PBEsol on r2SCAN geometries run on MoP (P6̄m2), substitutional iridium on the molybdenum site (remark: not checked against measurements) finished: solution energy of Ir relative to bulk Ir and bulk Mo = 1.79 eV